Computed values

formula	space group	functional	resistivity × MFP, worst axis [×10⁻¹⁶ Ω m²]
BaCa2MgAg4	R-3m	r2SCAN meta-GGA	22.4